{"formula": "dissociation of adsorbed SiClCH3 into SiCH3* and Cl* on Si-terminated NiSi2(111)", "xc": "harmonic transition-state theory on optB88-vdW//rev-vdW-DF2", "remark": "the same calculation in rev-vdW-DF2 missed its lab check on barriers", "log10 of the forward rate constant in s⁻¹ at 200 °C": 10.3, "log10 of the forward rate constant in s⁻¹ at 300 °C": 10.7, "log10 of the forward rate constant in s⁻¹ at 400 °C": 11.0, "log10 of the reverse rate coefficient in s⁻¹ per surface site at 300 °C, for unit coverages of the reacting species": 8.6}